First-principles data

hydroxylated wurtzite ZnO(0001), with 5.6 bridging OH per nm², surface Zn atom (bonded to 4 O; 1.3 Å below the adsorbate-free surface's top heavy atom; one of 3 alike) beside reacted ZnEt2 (split into C2H5Zn (on O) and C2H5 (on Zn)), coverage 0.92 per nm²; PBEsol ΔSCF on r2SCAN+rVV10 geometries (remark: its lab check passed, but had no case like this; the slab has an unscreened polarization field; the slab's own field lowers the top's lines by roughly 0.2 eV against the substrate's; its calibration, in a metal, may not carry over; other products may be lower); Zn 2p3/2 core-level binding energy (CLBE, from the surface's pre-adsorption vacuum level, aligned to one measured peak) 1024.62 eV